crystal & symmetry & method & result & experimental value \\
\hline
MgDy$_2$Ge$_2$ & P4/mbm & r2SCAN & volume 22.1 Å³ per atom & - \\
MnCuBr$_4$ & P2/c & r2SCAN+U+rVV10 & ρ 4.96 g/cm³; energy above the lowest-energy combination of other phases 77 meV/atom & - \\
W$_2$Tl$_3$Br$_9$ & P$\bar{3}$m1 & r2SCAN+rVV10 & formation enthalpy -0.62 eV atom⁻¹ & - \\
Al(HF2)F2 & R3 & HSE06 & computed minimum direct band gap 10.54 eV & - \\
NaV2F6 & P312 & r2SCAN+U & largest local moment 2.20 μB; saturation magnetisation μ_0M_s 0.55 T; lowest energy among non-FM spin configurations, referenced to FM 7.3 meV per magnetic atom & - \\
CrMnF$_5$ & C2/c & PBE & net magnetization 0.00 μ_B/atom & - \\
Ca2Mn5In3 & I4/mmm & r2SCAN & formation enthalpy -0.19 eV atom⁻¹ & - \\
Li$_2$BeC$_2$O$_6$ & P1 & HSE06 & formation enthalpy -1.93 eV atom⁻¹ & - \\
HfBeF$_6$ & I$\bar{4}$ & r2SCAN & formation enthalpy -3.73 eV atom⁻¹ & - \\
Fe$_4$Ni$_3$Li$_4$O$_{11}$ & Imm2 & HSE06 & bandgap calculated with the HSE06 hybrid functional 2.19 eV & - \\
tetragonal Mn$_2$LiO$_4$ & - & r2SCAN & ρ 4.29 g/cm³; cohesive energy per atom 4.88 eV atom⁻¹ & Mn2LiO4 (spinel, Fd-3m): density = 4.2 g/cm³ (theoretical (X-ray) density) \\
Mn$_4$ZnO$_5$ & I$\bar{4}$ & PBE+U & volume 13.6 Å³ per atom & - \\